r²SCAN+rVV10 predicts that vacancy-ordered double perovskite cesium zirconium chloride has a magnetization M of 0.00 Bohr magnetons per atom. r²SCAN gives Bi1 Rh1 (Pnma) a magnetization M of 0.00 Bohr magnetons per atom. r²SCAN+rVV10 predicts that La1 Se2 Tl1 (R3̄m) has a magnetization M of 0.00 Bohr magnetons per atom. r²SCAN+rVV10 predicts that Ba2 Bi1 Cl1 (R3̄m) has a magnetization M of 0.00 Bohr magnetons per atom. r²SCAN+rVV10 gives Br1 Sb1 Sr2 (R3̄m) a magnetization M of 0.00 Bohr magnetons per atom. r²SCAN+rVV10 predicts that vacancy-ordered double perovskite rubidium hexachlorotitanate (Fm3̄m) has a magnetization M of 0.00 Bohr magnetons per atom. r²SCAN+rVV10 gives Cs₂TiCl₆ (cesium hexachlorotitanate) (Fm3̄m) a magnetization M of 0.00 Bohr magnetons per atom. r²SCAN+rVV10 predicts that Ag1 Ga2 I1 S3 (Cm) has a magnetization M of 0.00 Bohr magnetons per atom. r²SCAN gives Ag2 S3 Si1 (Cmc2₁) a magnetization M of 0.00 Bohr magnetons per atom. r²SCAN+rVV10 gives Rb2TiBr6 (Fm-3m) a magnetization M of 0.00 Bohr magnetons per atom.